Within HSE06 + SOC, the indium arsenide–Al₀.₅₆₂₅Ga₀.₄₃₇₅P₀.₀₆₂₅Sb₀.₉₃₇₅ heterointerface on a (001) InP substrate is found to have a conduction band offset of Al₀.₅₆₂₅Ga₀.₄₃₇₅P₀.₀₆₂₅Sb₀.₉₃₇₅ with respect to InAs of 1.08 eV, a valence band offset of InAs with respect to Al₀.₅₆₂₅Ga₀.₄₃₇₅P₀.₀₆₂₅Sb₀.₉₃₇₅ of -0.419 eV, a theoretical energy gap of InAs of 0.319 eV and a theoretical energy gap of Al₀.₅₆₂₅Ga₀.₄₃₇₅P₀.₀₆₂₅Sb₀.₉₃₇₅ of 0.984 eV.
Within r²SCAN+rVV10 with HSE06 band edges, Fm-3m LiBr(110) on I-42d ZnSiAs2(110), fit 2 is found to have a valence band offset of LiBr with respect to ZnSiAs₂ of -3.02 eV and a conduction band offset of LiBr with respect to ZnSiAs₂ of 1.42 eV.
Within r²SCAN+rVV10, palladium(100) [Fm-3m] on top of copper diselenide (101) [Pnnm] is found to have a work of separation of 2.42 J m-2, a closest atomic contact across the interface of 2.38 angstrom and a ΔΦ (Pd relative to CuSe₂) of -0.0419 eV.
lithium fluoride (100) [Fm-3m] on top of calcium chromate (101) [I4₁/amd] was studied in r²SCAN+rVV10, where its work of separation equals 0.468 J m-2, its closest atomic contact across the interface equals 2.19 angstrom and its dipole potential step across the interface equals 0.00777 eV.
potassium magnesium fluoride (100) [Pm-3m] on top of zinc indium selenide (001) [I-4], coincidence cell 2 was studied in r²SCAN+rVV10, where its work of separation equals 0.649 J m-2, its closest atomic contact across the interface equals 2.31 angstrom and its dipole potential step across the interface equals -1.31 eV.
tetragonal ordered Ir₂ZnGa₀.₅Al₀.₅ (P4/mmm, No. 123) was studied in r²SCAN, where its ρ equals 15.28 g/cm3, its energy relative to competing phases equals 5 meV atom⁻¹, its cohesive energy per atom equals 5.27 eV per atom and its density of states at the Fermi level equals 0.21 per eV per atom.
In3GaN4 (Pmn21) was studied in r²SCAN, where its net magnetization equals 0.00 μB/atom.
Within r²SCAN+rVV10, tantalum diboride (0001) [P6/mmm] on top of 4H silicon carbide (0001)A is found to have a closest atomic contact across the interface of 2.29 angstrom and a dipole potential step across the interface of 1.24 eV.
Within r²SCAN+rVV10, potassium bromate (11-20) [R3m] on top of K₂PtS₂(011) [Immm] is found to have a work of separation of 0.315 J m-2, a closest atomic contact across the interface of 2.63 angstrom and a dipole potential step across the interface of -0.168 eV.
YPt₂(110) [Fd-3m] deposited on aluminum antimonide (110) [F-43m] was studied in r²SCAN+rVV10 with HSE06 band edges (remark: this method failed a lab check: a barrier's change between two metals on one substrate), where its ΦBn equals 1.01 eV and its ΦBp equals 0.542 eV.
Within r²SCAN+rVV10, R-3m SrSn2As2(0001) on Fm-3m MgO(100) (remark: this method failed a lab check: work of separation) is found to have a work of separation of 0.317 J m-2.
Within r²SCAN+rVV10, calcium fluoride (110) [Fm-3m] on top of RbPrSe₂(10-14) [R-3m], coincidence cell 2 is found to have a work of separation of 0.487 J m-2, a closest atomic contact across the interface of 2.31 angstrom and a dipole potential step across the interface of -1.23 eV.